[r²SCAN+rVV10] RuO4 on the 2×1 reconstructed Ge(100) surface terminated by one Cl per dimer atom, undissociated, 0.78 molecules/nm² (remark: at best metastable, as a reacted form is lower in r2SCAN+rVV10; a bond of the surface opens): surface preparation energy (distortion to the adsorption geometry) = 2.48 eV, deformation energy of the adsorbate = 2.74 eV, interaction energy between the deformed adsorbate and the deformed surface = -6.09 eV, non-local van der Waals contribution to the adsorption energy = -0.42 eV, adsorption-induced change in zero-point energy = 0.02 eV, ω_max of the adsorbate (harmonic) = 983 cm-1
[r²SCAN on HSE06 geometries] alpha-Al2O3 in R-3c, C on Al's site next to Ge on Al's site, charge -1, spin 1/2, about C3 symmetry (remark: this charge is never the stable one): total spin-up minus spin-down population of the Al atoms = 0.02 electrons, total spin-up minus spin-down population of the C atoms = 0.03 electrons, total spin-up minus spin-down population of the Ge atoms = 0.46 electrons, total spin-up minus spin-down population of the O atoms = 0.49 electrons
[DD-PBE0 on HSE06 geometries] β-gallium oxide in No. 12, C at the O position next to S at the O position, charge +1, spin 1/2, on the O site with 3 Ga at a mean 1.91 Å and the O site with 3 Ga at a mean 1.91 Å, about C1 symmetry, nucleus: Ga with 5 O at 1.92 to 2.02 Å, 2.64 Å from the atom with the most spin (remark: this charge is never the stable one; the isotropic part lacks core polarization): A_iso(⁶⁹Ga) = 32.2 MHz, dipolar hyperfine coupling T(⁶⁹Ga) (A∥ = A_iso + 2T) = 7.40 MHz
[HSE06] substitutional chlorine impurity (Cl_O) in amorphous InGaZnO4 prepared by melt quenching at 270 K/ps (remark: a learned potential made the glass; not checked against measurements; a lower hop is often missed; one hop doesn't show how mobile it is; the sites that gave a value needn't be typical): standard deviation over sites of the lowest single-hop barrier for Cl migration, charge +1 = 0.76 eV
[r²SCAN+rVV10] hydroxylated hexagonal La2O3(0001), with 10.0 OH per nm², band of the O-H stretch of OH bonded to Hf and La (one mode per cell) at the reacting site after the step O-HfCl3* + H2O → O-HfCl2(OH)* + HCl (earlier: HfCl4 binds at O-H and loses Cl as HCl), 1.2 nm² cell (remark: not checked against measurements; one of several forms of this termination; the product may have lower forms): IR intensity per cell with the field normal to the surface = 8.0 km/mol
[HSE06] InAl7N8 in No. 8, Na at the In position, atomically ordered alloy (remark: this charge state isn't settled): shortest Na–N separation, defect charge +1 = 2.17 angstrom, Na displacement from the ideal lattice site, charge state +1 = 0.09 angstrom, shortest Na–N separation, defect charge 0 = 2.14 angstrom, Na displacement from the ideal lattice site, charge state 0 = 0.07 angstrom
[HSEsol] zircon (ZrSiO4), Y at the Zr position next to Y at the Zr position, most stable configuration of each charge state (remark: the pair may not be bound; not checked against measurements): transition level ε(−1/−2) measured from the VBM = 0.71 eV, pressure coefficient of ε(-1/-2) − E_V = 2 meV/GPa, pressure coefficient of E_C − ε(-1/-2) = 23 meV/GPa
[LAK on r²SCAN geometries] amorphous gallium zinc oxide with an atomic Ga:Zn ratio of 5:1, O atom (bonded to 3 Ga; 2.20 Å from the defect) at interstitial H (charge +1; as a hydroxyl; nearest metals Ga at 2.3 Å, Ga at 2.8 Å, Ga at 2.9 Å, Zn at 2.9 Å and Ga at 3.1 Å) (remark: such values missed their lab check; a learned potential made the glass): ¹⁷O QCC (C_Q) = -2.10 MHz
[harmonic transition-state theory on RPBE//rev-vdW-DF2] reaction SiHI2* → SiI2* + H* on Ru/Si-terminated CsCl-type RuSi(110) precovered with 10.3 Si per nm², simulation cell of 0.97 nm² in the surface plane (remark: the saddle has no imaginary mode on a rigid slab; the barrier may be too low, as DFT didn't follow the whole path): 200 °C forward rate constant, log10(k/s⁻¹) = 2.2, 300 °C forward rate constant, log10(k/s⁻¹) = 4.0, 400 °C forward rate constant, log10(k/s⁻¹) = 5.2, log10 of the backward rate constant in site⁻¹ s⁻¹ at 300 °C and unit coverages = -2.0
[r2SCAN] AlN in P63mc, cleavage through a sheet of Fe on Al sites in the (10-10) plane, wurtzite structure, 1.62 Fe per nm² or 1 per 4 primitive cells of the plane, neutral cell, cut between atomic planes 1.79 Å apart, with Al and N outermost on both sides: largest magnetic moment on any atom after complete rigid separation = 3.77 Bohr magnetons
[rev-vdW-DF2] RhCl(CO)* → RhCl* + CO* on Rh(211) precovered with 15.0 O atoms/nm², simulation cell of 1.07 nm² in the surface plane (remark: this method puts whole depositions too far uphill; the surface itself rearranges; the layer rearranges into a higher form than its reference, and a lower one may exist; an adsorbed state may be short-lived; the search may have missed a lower arrangement of the layer): surface reaction energy ΔE, each adsorbate in its own cell = 0.54 eV
[LC-ωPBE-D3(BJ)/SMD//B3LYP-D4 with no outer waters] aqueous conversion of [Ni(NH3)2(H2O)4]³⁺ (octahedral, doublet) to [Ni(NH3)2(H2O)4]³⁺ (octahedral, quartet) (remark: not checked against measurements): standard free energy change ΔG° at 25 °C = 94.3 kJ/mol
[RPBE//rev-vdW-DF2] reaction of adsorbed Al(CH3)3Cl with adsorbed CoCl to form adsorbed Al(CH3)2Cl and Co(CH3)Cl on Co(0001) (remark: a bond is so stretched that an adsorbate may be little more than its pieces; the barrier may be far too high, as the path may not begin at the reactant's lowest pose; only an estimate, as no saddle converged; a reactant or product has no intact minimum): reaction barrier referenced to the separately adsorbed reactants = 0.85 eV
[r²SCAN ΔSCF on r²SCAN+rVV10 geometries] clean monoclinic HfO2(-111) slab, Si atom (in C4H12NSi; bonded to 2 H and N, and to O of the surface) of the adsorbed product of the step SiH2(NEt2)2 → SiH2(NEt2)* + NEt2*, surface concentration Γ = 0.76 nm⁻² (remark: not checked against measurements; the product may have lower forms): Si 2p3/2 core-level shift (CLS) vs. gas-phase BDEAS Si bonded to 2 H and 2 N = 0.73 eV, initial-state part of the Si 2p3/2 shift (relative to Si bonded to 2 H and 2 N in gaseous SiH2(NEt2)2) = 1.68 eV, final-state (screening) part of the Si 2p3/2 shift (relative to Si bonded to 2 H and 2 N in gaseous SiH2(NEt2)2) = -0.95 eV
[rev-vdW-DF2 + harmonic transition-state theory] outward migration of hydrogen at Ru(10-10), 14.4 atoms of H per nm² adsorbed (10 per cell), weakest-bound atom's move from its most favourable site 2.15–4.3 Å below the surface to its most favourable site at most 2.15 Å below, the others remaining on the surface, no tunnelling contribution (remark: not checked against measurements): rate constant at 200 °C expressed as log₁₀(k/s⁻¹) = 4.0, rate constant at 300 °C expressed as log₁₀(k/s⁻¹) = 5.6, rate constant at 400 °C expressed as log₁₀(k/s⁻¹) = 6.7
[PBEsol ΔSCF on r²SCAN+rVV10 geometries] clean Pt(111), F atom (bonded to Pt of the surface) of the adsorbed product of the step MoF6 → MoF5* + F*, surface concentration Γ = 0.94 nm⁻² (remark: its lab check passed, but had no case like this; the program warned about the relaxation's electronic state; the product may have lower forms): F 1s binding energy (referenced to the Fermi level, calibrated to one measured line) = 681.47 eV
[r2SCAN] amorphous In-Ga-Zn oxide (In:Ga:Zn = 5:1:6), Zn atom (bonded to 4 O; 3.65 Å from the defect) at an O vacancy with one H 2.7 Å away (charge -1; as H on metal; the missing O was bonded to 1 In, 1 Ga and 1 Zn; the metals nearest to the vacant site are Ga at 1.6 Å, Zn at 1.7 Å, In at 2.3 Å, Zn at 3.2 Å and Zn at 3.7 Å) (remark: such values missed their lab check; a learned potential made the glass; it may ionize in a larger cell; metals trap two of the electrons, and in HSE06 such forms are almost never as stable as charge +1): C_Q(⁶⁷Zn) = -16.6 MHz, η (EFG) = 0.57
[r2SCAN] Hf (hafnium) in No. 194, interstitial Rh (Rh_i) diffusion (remark: this method missed its lab check): E_saddle,max − E_sub = 1.71 eV
[DD-PBE0 on HSE06 geometries] diamond cubic Si in Fd-3m, Te on Si's site next to Zn on Si's site, charge +1, spin 1/2, about Cs symmetry, nucleus: Si with 4 Si at 2.35 to 2.36 Å, 3.78 Å from the atom with the most spin, mean of 2 alike (remark: probably depends on the cell's size): spin-up minus spin-down electron count in the atom's Voronoi cell = 0.013 electrons
[LAK on r²SCAN geometries] amorphous In-Ga-Zn oxide (In:Ga:Zn = 1:3:6), H atom (neighbours Ga at 1.57 Å (which has 3 O), Zn at 1.75 Å (4 O); nearest O at 2.31 and 2.47 Å) at an O vacancy with one H 4.2 Å away (charge -1; as H on metal; the missing O was bonded to 1 Ga and 3 Zn; the metals nearest to the vacant site are Zn at 1.4 Å, Zn at 1.4 Å, Zn at 1.6 Å, Zn at 3.4 Å and Zn at 3.4 Å) (remark: such values missed their lab check, which had only other elements; a learned potential made the glass; metals trap two of the electrons, and in HSE06 such forms are almost never as stable as charge +1): NQCC C_Q for ²H = 0.099 MHz, η (EFG) = 0.15
[r2SCAN] α-Ga2O3 (R-3c) doped with F on 2.08% of the O sites (1.3×10²¹ cm⁻³), non-SOC calculation, ordered array of neutral impurities, host at its undoped r2SCAN lattice constants (remark: the same calculation in HSE06 missed its lab check): free-carrier optical mass for light polarised along c (rigid-band host, equal electron concentration) = 0.454 m_e, rigid-band optical mass m*_opt perpendicular to c of the undoped crystal at matched electron density = 0.431 m_e
[r²SCAN ΔSCF on r²SCAN+rVV10 geometries] clean Ir(111), Cl atom (bonded to W) of intact adsorbed WCl5, surface concentration Γ = 0.98 nm⁻² (remark: not checked against measurements): Cl 2p3/2 BE shift, initial-state part (adsorbate-free surface WF added, reference: Cl bonded to H in gas-phase HCl) = -0.43 eV
[RPBE//r²SCAN+rVV10] H-saturated 4H-SiC(000-1) (one H on each topmost C) after 12.2 O/nm² of adsorption, removal of one surface atom as SiO(g), lateral cell area of 0.98 nm² (remark: not checked against measurements; a rebuilt layer, which a real surface needn't reach; an upper bound; on the hexagonally stacked one of this polytype's two terraces): energy required for removal at the least strongly held site found, any ligands being taken from the surface = 9.74 eV
[PBE0-D3(BJ)/SMD//B3LYP-D4] aqueous cleavage of the Si-O bond of SiF-O at a corner of the cube Si8O12, whose other corners bear H (a cluster model of SiO2) by OH⁻, 3 additional explicit water molecules, 1 M etchant, associative mechanism (remark: this method missed its lab check; the change with temperature is unreliable): per-bond log10 TST rate (rate in s⁻¹) for 1 M etchant at T = 80 °C = 2.4